Simulation summary

Formula & Space group & Method & Remark & Largest atom-resolved magnetic moment [μB] & Magnetization [T] & Energy gain of the FM state over the most stable alternative spin configuration [meV per magnetic atom] \\
\hline
monoclinic Mg$_8$V$_5$O$_{16}$ & Cm, #8 & r²SCAN+U & the magnetic order is undecided & 1.53 & 0.20 & -10 \\